Sr$_3$Pt$_7$Si$_2$ (space group R-3m, #166) / DFT (r2SCAN) / avg. Bader charge (Sr) 1.40 e / avg. Bader charge (Pt) -1.01 e / avg. Bader charge (Si) 1.45 e